[HSEsol] (001) orthorhombic NbNi2 surface (space group Cmcm), 11.0-Å-thick slab: density of states N(E) averaged over approximately EF ± 0.2 eV = 0.435 states/eV per atom
[GAM] MnCoPtAl (space group F-43m) (remark: doubtful: it includes the strain energy of another functional's geometry): enthalpy of formation = -0.54 eV atom⁻¹
[GGA-PBEsol] triclinic AgAu3Hg4Se3S (space group P1): cell volume per atom = 25.1 Å3/atom
[r²SCAN] Mg2La3Ag (space group P4/mmm), Cu substituting for Ag, 1 in 4: density of states N(E) averaged over approximately EF ± 0.4 eV = 0.992 states/eV per atom
[GGA-PBEsol] monoclinic Pb2As3O6Br (space group P21/m), S substituting for Br (SBr), site fraction 1/4: total spin magnetic moment of the cell = 1 Bohr magnetons, maximum local spin moment = 0.448 Bohr magnetons
[MACE-MPA-0 (machine-learned potential)] (10-10) trigonal HfZr2C3 surface (space group P-3m1), 5.7-Å-thick slab: specific surface energy = 3.39 J m⁻²
[SOGGA] (100) orthorhombic Ti3Ta surface (space group Imm2), 4.2-Å-thick slab: workfunction = 3.52 eV
[HISS] (100) tetragonal MoCoNi2Si5 surface (space group I-4m2), 3.8-Å-thick slab: workfunction = 4.63 eV
[vdW-DF2] (10-10) trigonal In2GaAs2Sb surface (space group P-3m1), 6.8-Å-thick slab (remark: doubtful: it includes the strain energy of another functional's geometry): specific surface energy = 0.03 J m⁻²
[HSE] trigonal Mg3Ir2ZnSi2 (space group P3m1): density of states N(E) averaged over approximately EF ± 0.4 eV = 0.213 states/eV per atom
[WC] monoclinic La3Au2Si4 (space group C2/m): density of states N(E) averaged over approximately EF ± 0.2 eV = 0.514 states/eV per atom
[r²SCAN] cubic La6Sn2NO (space group Fm-3m), Bi substituting for Sn (BiSn), site fraction 1/8: density of states N(E) averaged over approximately EF ± 0.4 eV = 0.786 states/eV per atom
[r2SCAN+SOC] rhombohedral Sc8Si3Te4Se (space group R-3m), Mo substituting for Sc (MoSc) (next to 3 Si and 3 Te), site fraction 1/16: density of states N(E) averaged over approximately EF ± 0.4 eV = 0.388 states/eV per atom
[r2SCAN+rVV10] tetragonal RbK2Mn2F7 (space group I4/mmm) (remark: not the ground state): computed maximum gap around the Fermi energy = 2.133 eV, computed ε(lowest unoccupied) − ε(highest occupied) = 2.133 eV
[r²SCAN] monoclinic Nb5AlSn2 (space group C2/c), Zr substituting for Nb (ZrNb) (15-fold site), site fraction 1/20: ⟨d⟩ from the doped site to its 15 NNs = 3.162 Å, ΔV_atom/V_atom = 0.949 %
[WC] monoclinic bismuth selenide (space group P21/m), neutral Se antisite on the Bi site (SeBi) (site 2 of 2), selenium-rich, 40 atoms/cell (remark: doubtful: it includes the strain energy of another functional's geometry): E_form = 1.15 eV
[TPSS] monoclinic ordered Sn0.375Ge0.5625Si0.0625 (space group Cm), neutral vacancy on the Sn sublattice (VSn) (site 1 of 6), periodic cell with 32 atoms: density of states N(E) averaged over approximately EF ± 0.4 eV = 0.213 states/eV per atom
[r²SCAN] Ti2W2AlC3 (space group P63mc), Ta substituting for Ti (6-fold site), 6.25% Ta: lattice parameter a = 3.038 Å, cell length c = 23.67 Å, ⟨d⟩ from the doped site to its 6 NNs = 2.187 Å, ΔV_atom/V_atom = 0.439 %
[HSE] trigonal Ba3Zr2TiO9 (space group P-3m1), neutral interstitial Ba (Ba_i), periodic cell with 30 atoms: computed maximum gap around the Fermi energy = 3.346 eV, computed ε(lowest unoccupied) − ε(highest occupied) = 0.000 eV
[HSE] monoclinic BaSrCa2Pt (space group P2/m), La substituting for Ca (LaCa), site fraction 1/12: density of states N(E) averaged over approximately EF ± 0.4 eV = 0.672 states/eV per atom
[GGA-PBEsol] Zr2Ge (space group I4/mmm), (100) surface, 5.8 Å film: workfunction = 3.59 eV
[GAM] monoclinic TaMo7N8 (space group Cm), P substituting for N (PN) (site 5 of 6), site fraction 1/16: density of states N(E) averaged over approximately EF ± 0.4 eV = 0.437 states/eV per atom
[GGA-PBEsol] tetragonal Ca3Ag2Zn (space group P4/mmm): B0 = 40 GPa
[HSE] La2NiSn4 (space group Amm2), (010) surface, 9.0 Å film (remark: doubtful: it includes the strain energy of another functional's geometry): specific surface energy = 1.11 J m⁻²
[r²SCAN] orthorhombic Ti3VN4 (space group Cmmm), Mn substituting for vanadium (Mn_V), site fraction 1/4: spin polarization near EF = -2.33 %, total spin magnetic moment of the cell = 7.171 Bohr magnetons, maximum local spin moment = 3.910 Bohr magnetons
[r²SCAN] BaBiBO4 (space group C2/m), neutral Bi vacancy, 42-atom cell: total spin magnetic moment of the cell = 1 Bohr magnetons, maximum local spin moment = 0.370 Bohr magnetons
[r2SCAN+D3(BJ)] monoclinic Ga3Al3P4As2 (space group Pm), neutral interstitial Al (Al_i), pure-element reservoirs, 24-atom supercell (remark: doubtful: it includes the strain energy of another functional's geometry): E_form = 3.35 eV
[vdW-DF-C09] (001) monoclinic RhPt2Cu8 surface (space group C2/m), 11.1-Å-thick slab: density of states N(E) averaged over approximately EF ± 0.2 eV = 0.492 states/eV per atom
[mTASK] (010) orthorhombic ZrSb surface (space group Cmcm), 10.4-Å-thick slab: workfunction = 4.13 eV
[GGA-PBEsol] Sc4Ag2CuAl (space group R-3m), neutral Ag-on-Sc antisite (8-fold site), 32-atom cell: density of states N(E) averaged over approximately EF ± 0.4 eV = 0.852 states/eV per atom
[r²SCAN] rhombohedral InAlAsSb (space group R3m): lattice parameter a = 4.348 Å, cell length c = 21.19 Å
[GGA-PBEsol] monoclinic Cs2NaLi2Br5 (space group C2/m) (remark: doubtful: the cell and its end members may not have kept one structure): mixing enthalpy with respect to C2/m Cs2Li3Br5 and C2/m Cs2Na3Br5 = -16.03 meV/atom